Calculations on tetragonal Cd₂CuGaS₄ (I-4) with HSE06 hybrid DFT yield a formation energy of -0.75 eV/atom. With AM05, we obtain for hexagonal ordered Mg₀.₇₅Hg₀.₂₅O (P-6m2) a formation energy of -2.09 eV/atom. Calculations on B19 VPt (Pmma) (+0.8% uniaxial strain along [010]) with HSE06 hybrid DFT yield an electronic DOS in a window of about ±0.2 eV centered on the Fermi energy of 0.756 states/eV per atom, an average vF of 4.102 10⁵ m/s, an elastic strain energy of 1.328 meV per atom and a stress along the uniaxial loading direction (positive for tension) of 3.852 GPa. With PBEsol+D3(BJ), we obtain for tetragonal Ag₂AlSbSe₄ (I-4) a formation energy of -0.14 eV/atom. With HSE06 hybrid DFT, we obtain for SrLaPSe (R3m) a computed band-gap energy of 1.62 eV. Calculations on monoclinic Cd₃SSeTe (Cm) with r2SCAN meta-GGA (remark: without LO-TO splitting) yield an ω_max(Γ) of 263 1/cm. With DFT (PBEsol), we obtain for hexagonal PtRh (P-6m2) an electronic DOS in a window of about ±0.2 eV centered on the Fermi energy of 2.054 states/eV per atom, an average vF of 3.021 10⁵ m/s, a direction-averaged Drude plasma frequency of 7.425 eV, a ħω_p,ab of 7.280 eV, a Drude plasma energy ħω_p along the c axis of 7.705 eV and a direction-averaged resistivity scaling figure of merit (ρ0λ) of 3.941 10⁻¹⁶ Ω m². With optB86b-vdW, we obtain for NaNiO2 (P21/c) a total magnetic moment per atom of 0.25 μB per atom. Calculations on tetragonal BaMoSe₄ (I4₁/a) with DFT (PBEsol) (remark: doubtful) yield a mean high-frequency relative permittivity of 9.639 and a n∞ (orientational average) of 3.105. Calculations on trigonal OSr₃Te₂ (P-3m1) with DD-r²SCANH yield a computed minimum direct band gap of 2.822 eV. With DFT (PBEsol), we obtain for trigonal CaGe₂YZn₂ (P-3m1) a wavenumber of the lowest-lying optical phonon at the Brillouin zone centre (negative if imaginary) of 74.12 1/cm. With r2SCAN meta-GGA, we obtain for monoclinic ordered Mo₀.₂₅W₀.₇₅O₃ (Pm) (+0.8% biaxial strain in the (001) plane) an elastic strain energy of 1.602 meV per atom and a mean biaxial stress (tension positive) of 2.288 GPa. With MACE-MPA-0 (machine-learned potential), we obtain for tetragonal AuGaS₂ (I-42d) (on the lattice of AgGaS2) (remark: without LO-TO splitting) an ω_max(Γ) of 295 1/cm. Calculations on monoclinic ordered Sr₀.₇₅Ca₀.₂₅Se₂ (P2) (+2.4% uniaxial strain along [001], other dimensions held) with optB88-vdW yield a computed minimum direct band gap of 0.661 eV. Calculations on tetragonal AlCaRhSi₂ (I-4m2) with mBEEF yield an electronic DOS in a window of about ±0.2 eV centered on the Fermi energy of 0.280 states/eV per atom. Calculations on Nb4InAlC2 (P-6m2) with BEEF-vdW yield a formation energy of -0.50 eV/atom.